DFT results

- FeSi-type rhenium monosilicide: DFT-r2SCAN quasi-static Q$_{LSPR}$ (−ε$_{1}$/ε$_{2}$) at 800 nm 0.00, R at 800 nm 41 %, daylight transmittance at a film thickness of 10 nm 27 %
- Cu$_{2}$SnTe$_{3}$ in Imm2: r²SCAN+rVV10 quasi-static Q$_{LSPR}$ (−ε$_{1}$/ε$_{2}$) at 800 nm 0.00